Computed values

a single adatom of Fe at a step of type A (square microfacet) on Pd(111) was studied in r²SCAN+rVV10 (remark: this method missed its lab check on metal adatoms; the adatom is metastable, as it's lower once it enters or rearranges the surface; the slab's magnetism may be an artefact), where its adsorption energy at the step's foot, from the free atom (negative if bound) equals -5.152 eV.

Within PBEsol, an Zn monomer at an A step, the kind with square microfacets, on Zn(0001) (remark: the same calculation in r2SCAN+rVV10 missed its lab check on metal adatoms) is found to have an adsorption energy at the step's foot, from the free atom (negative if bound) of -1.330 eV.

Within r²SCAN+rVV10, a single adatom of Pd at a step of type A (square microfacet) on Os(0001) (remark: this method missed its lab check on metal adatoms) is found to have an adsorption energy at the step's foot, from the free atom (negative if bound) of -5.402 eV.

a single Ni adatom at a close-packed step of Au(100) was studied in PBEsol (remark: the same calculation in r2SCAN+rVV10 missed its lab check on metal adatoms), where its adsorption energy at the step's foot, from the free atom (negative if bound) equals -4.375 eV.